[HSE06 ΔSCF on r2SCAN+rVV10 geometries] hydroxylated β-Ga2O3(010) (5.8 terminal OH/nm², 5.8 bridging OH/nm²), surface Ga atom (bonded to 4 O, and to O of the adsorbate; 1.9 Å below the adsorbate-free surface's top heavy atom) beside reacted atomic O (turned into HO2 (with OH from the slab, on Ga)), surface concentration Γ = 0.73 nm⁻² (remark: its lab check passed, but had no case like this; its calibration, in a metal, may not carry over; other products may be lower): Ga 2p3/2 core-level binding energy (CLBE, from the surface's pre-adsorption vacuum level, aligned to one measured peak) = 1122.77 eV
[HSE06 ΔSCF on r2SCAN+rVV10 geometries] GaN(10-10), with one F on each top Ga and one H on each top N, surface Ga atom (bonded to 3 N, and to Cl of the adsorbate; 1.6 Å below the adsorbate-free surface's top heavy atom) beside reacted SiMe3Cl (split into C3H9FSi (with F from the slab, with no bond to the surface) and Cl (on Ga)), surface concentration Γ = 1.01 nm⁻² (remark: its lab check passed, but had no case like this; its calibration, in a metal, may not carry over; other products may be lower): Ga 2p3/2 core-level binding energy (CLBE, from the surface's pre-adsorption vacuum level, aligned to one measured peak) = 1124.13 eV